| formula | case | method | remark | result |
|---|---|---|---|---|
| SiO2 layer on Si0.75Ge0.25(001) strained to match silicon in-plane | Si dangling bond (backed by two Si and one Ge, a centre of the Pb family) near the interface, 0.9 Å into the Si0.75Ge0.25 from interface 1, total charge 0, reaction: Si-H + HF → Si-F + H2 | RPBE | one path at one site in one model; not checked against measurements | forward barrier 1.40 eV |
| near-interface regular oxygen atom, a-Al2O3 on a-InGaZnO4 | 3.8 Å into the amorphous InGaZnO4 from interface 1, total charge +1, reaction: O-H → H on another O, sought towards the channel's middle | HISS | one path at one site in one model; the reactants have a lower arrangement; not checked against measurements | forward barrier 0.57 eV; reaction energy (final less initial state) -0.59 eV |